r2SCAN+rVV10 run on Hf3SnSe2S6 (space group C2/m), sheet, 2 layers finished: computed band gap = 0.24 eV
DFT-HSE06 run on Sn₃TiS₇Se (space group #8) finished: computed band gap = 1.21 eV
WC run on La₃Te₂S (space group #139) finished: computed band gap = 0.00 eV
DFT-r2SCAN run on Fe₃Co₃P₄ (space group #25) finished: computed band gap = 0.00 eV
DFT-r2SCAN run on ordered Sr₀.₅Ca₀.₅Si₂ (space group #13) finished: computed band gap = 0.00 eV
DFT (LDA) run on AuAgIn (space group R3m), (11-20) surface, 6.2 Å film finished: computed band gap = 0.00 eV
DFT-PBEsol run on ordered TiGe₀.₅Si₁.₅ (110) surface (space group #20), 6.0 Å thick layer finished: computed band gap = 0.00 eV
revTPSS run on Zn₂CdMgO₄ (010) surface (space group #38), 12.0 Å thick layer finished: computed band gap = 0.00 eV